DFT results

crystal & case & method & remark & result \\
\hline
low-density a-InGaZnO$_{4}$ model with ρ = 4.75 g·cm⁻³ & In atom (bonded to 5 O; 3.57 Å from the defect) at an O vacancy (charge 0; the missing O was bonded to 2 In and 1 Ga; nearest metals Ga at 1.6 Å, In at 1.8 Å, In at 2.4 Å, Ga at 3.4 Å and In at 3.6 Å) & HSE06 on r²SCAN geometries & such values missed their lab check, which had only other elements; a learned potential made the glass & ¹¹⁵In NQCC (C_Q) 80 MHz \\
a-In–Ga–Zn–O with cation ratio In:Ga:Zn = 2:1:1 & In atom (bonded to 5 O; 3.87 Å from the defect) at interstitial H (charge -1; as H on metal; nearest metals Zn at 1.5 Å, Ga at 2.1 Å, In at 2.6 Å, In at 3.2 Å and Ga at 3.5 Å) & r2SCAN & such values missed their lab check, which had only other elements; a learned potential made the glass; usually not the lowest form at this charge & ¹¹⁵In NQCC (C_Q) -174 MHz; EFG asymmetry parameter η 0.40 \\
a-In$_{2}$O$_{3}$ & In atom (bonded to 5 O; 3.15 Å from the defect) at an O vacancy holding one H (charge +1; as H on metal; the missing O was bonded to 3 In; nearest metals In at 2.1 Å, In at 2.3 Å, In at 3.1 Å, In at 3.7 Å and In at 3.9 Å) & r2SCAN & such values missed their lab check, which had only other elements; a learned potential made the glass; includes a lasting rearrangement of the glass & ¹¹⁵In NQCC (C_Q) 331 MHz; EFG asymmetry parameter η 0.85 \\
amorphous indium-gallium oxide (3:1 In:Ga) & In atom (bonded to 6 O; 3.34 Å from the defect) at interstitial H (charge -1; as a hydroxyl; nearest metals Ga at 2.4 Å, Ga at 2.5 Å, In at 2.7 Å, Ga at 2.8 Å and In at 3.0 Å) & HSE06 on r²SCAN geometries & such values missed their lab check, which had only other elements; a learned potential made the glass; it may ionize in a larger cell; metals trap two of the electrons, and in HSE06 such forms are almost never as stable as charge +1; includes a lasting rearrangement of the glass & ¹¹⁵In NQCC (C_Q) 264 MHz \\
amorphous indium-zinc oxide (1:3 In:Zn) & In atom (bonded to 6 O; to 5 O without the defect; 2.72 Å from the defect) at interstitial H (charge +1; as a hydroxyl; nearest metals Zn at 2.1 Å, Zn at 2.4 Å, In at 2.6 Å, In at 2.7 Å and Zn at 2.7 Å) & LAK on r²SCAN geometries & such values missed their lab check, which had only other elements; a learned potential made the glass; includes a lasting rearrangement of the glass; the sign means little, as η is near 1 & ¹¹⁵In NQCC (C_Q) -191 MHz \\
amorphous indium-zinc oxide (5:1 In:Zn) & In atom (bonded to 6 O; 3.98 Å from the defect) at an O vacancy (charge +2; the missing O was bonded to 4 In; nearest metals In at 2.1 Å, In at 2.2 Å, In at 2.4 Å, In at 2.8 Å and In at 3.6 Å) & LAK on r²SCAN geometries & such values missed their lab check, which had only other elements; a learned potential made the glass & ¹¹⁵In NQCC (C_Q) -324 MHz \\
a-In–Ga–Zn–O with cation ratio In:Ga:Zn = 3:1:1 & In atom (bonded to 6 O; 3.87 Å from the defect) at interstitial H (charge -1; as a hydroxyl; nearest metals In at 2.6 Å, In at 2.6 Å, In at 3.2 Å, Ga at 3.3 Å and Zn at 3.7 Å) & r2SCAN & such values missed their lab check, which had only other elements; a learned potential made the glass; metals trap two of the electrons, and in HSE06 such forms are almost never as stable as charge +1 & ¹¹⁵In NQCC (C_Q) -199 MHz; EFG asymmetry parameter η 0.89 \\
amorphous In-Ga-Zn oxide (In:Ga:Zn = 4:1:1) & In atom (bonded to 5 O; to 6 O without the defect; 2.42 Å from the defect) at an O vacancy (charge +2; the missing O was bonded to 3 In and 1 Zn; nearest metals In at 2.3 Å, In at 2.4 Å, In at 2.4 Å, Zn at 2.7 Å and Ga at 3.6 Å) & HSE06 on r²SCAN geometries & such values missed their lab check, which had only other elements; a learned potential made the glass; includes a lasting rearrangement of the glass & ¹¹⁵In NQCC (C_Q) 279 MHz \\
amorphous indium-zinc oxide (1:1 In:Zn) & In atom (bonded to 6 O at 2.08 to 2.30 Å), quenched, defect-free, sample ID 3 & r²SCAN with semicore states & such values missed their lab check, which had only other elements; a learned potential made the glass & ¹¹⁵In NQCC (C_Q) -203 MHz \\
amorphous indium-zinc oxide (2:1 In:Zn) & In atom (bonded to 5 O; to 6 O without the defect; 3.90 Å from the defect) at interstitial H (charge -1; as H on metal; nearest metals In at 1.8 Å, In at 1.9 Å, Zn at 2.9 Å, In at 3.0 Å and Zn at 3.4 Å) & r2SCAN & such values missed their lab check, which had only other elements; a learned potential made the glass; usually not the lowest form at this charge & ¹¹⁵In NQCC (C_Q) 302 MHz; EFG asymmetry parameter η 0.58 \\
amorphous In-Ga-Zn oxide (In:Ga:Zn = 4:2:3) & In atom (bonded to 5 O and 1 H; to 6 O without the defect; 1.92 Å from the defect) at an O vacancy holding one H (charge +1; as H on metal; the missing O was bonded to 2 In and 1 Ga; nearest metals Ga at 1.6 Å, In at 2.1 Å, In at 2.9 Å, In at 3.1 Å and Ga at 3.2 Å) & HSE06 on r²SCAN geometries & such values missed their lab check, which had only other elements; a learned potential made the glass & ¹¹⁵In NQCC (C_Q) -276 MHz \\
amorphous In-Ga oxide (In:Ga = 2:1) & In atom (bonded to 4 O and 1 H; to 6 O without the defect; 2.14 Å from the defect) at an O vacancy holding two H (charge 0; as two H on metals; the missing O was bonded to 4 In; nearest metals In at 2.1 Å, In at 2.2 Å, In at 2.6 Å, In at 2.6 Å and In at 3.5 Å) & r2SCAN & such values missed their lab check, which had only other elements; a learned potential made the glass & ¹¹⁵In NQCC (C_Q) 205 MHz; EFG asymmetry parameter η 0.82 \\